First-principles data

## Zr4C2TeSe (11-20) surface (space group P-6m2), 8.7 Å thin film
HSE06 results
theoretical band gap: 0.00 eV

## Ti-Co-Al compound Ti3Co2Al3 (space group P-62m), neutral Ti_Co, 24 atoms per supercell
r2SCAN results
density of electronic states g(E) within roughly 0.4 eV on either side of the Fermi level: 0.739 states/eV per atom

## Ca-Ag-Zn-Ga compound Ca4Ag2ZnGa (space group R-3m), Li_Ag, 1 in every 8 substituted
PBEsol results
energy of substitution: 0.41 eV

## V-Ru compound V15Ru (space group Pm-3m), neutral Vac_V (site 2 of 4), 32 atoms per supercell
r2SCAN results
density of electronic states g(E) within roughly 0.4 eV on either side of the Fermi level: 1.341 states/eV per atom